r2SCAN molecular dynamics predicts that the recoil ejection of H from the surface of germanium (100)-(2×1) whose dimers each carry one OH and one hydrogen, with all OH on one side of the row (kick along the outward normal to the H atom, which has 1 H-O bond to the surface and is outermost, 1.28 nm² cell at 0 K, one trajectory after a recoil of 5.664 eV) has a greatest force pulling the H back of 5.26 eV/Å, a rise of the H at the greatest force of 0.70 Å, an angle of its flight from the normal (as the H comes clear) of 58 degrees, a kinetic energy of its lateral motion (as the H comes clear) of 0.50 eV, a kinetic energy of the slab (as the H comes clear) of 0.29 eV and a largest displacement in the slab (as the H comes clear) of 0.10 Å.